DFT results

TlBiTeSe (R3m, #160) (temperature: 300) was studied in Boltzmann equation in r2SCAN+rVV10, where its isotropic average of the lattice thermal conductivity tensor at room temperature (Boltzmann transport, r2SCAN meta-GGA) equals 1.01 W m⁻¹ K⁻¹, its smallest eigenvalue of the κL tensor at room temperature (r2SCAN-BTE) equals 0.83 W m⁻¹ K⁻¹, its κph anisotropy ratio (max/min, 300 K, r2SCAN-BTE) equals 1.33, its average relative linewidth ⟨Γ/ω⟩ at room temperature from the r2SCAN phonon Boltzmann equation equals 5.27 % and its wave-like tunneling fraction of the lattice thermal conductivity at room temperature from the Boltzmann transport equation with r2SCAN equals 13.16 %.

Within Boltzmann equation in r2SCAN, Mg₇ZnO₈ (Fm3̄m, #225) (temperature: 300) is found to have an isotropic average of the lattice thermal conductivity tensor at room temperature (Boltzmann transport, r2SCAN meta-GGA) of 21.31 W m⁻¹ K⁻¹, a lowest directional κL at room temperature (r2SCAN) of 21.3 W m⁻¹ K⁻¹, a κph anisotropy ratio (max/min, 300 K, r2SCAN-BTE) of 1.00 and an average relative linewidth ⟨Γ/ω⟩ at room temperature from the r2SCAN phonon Boltzmann equation of 1.07 %.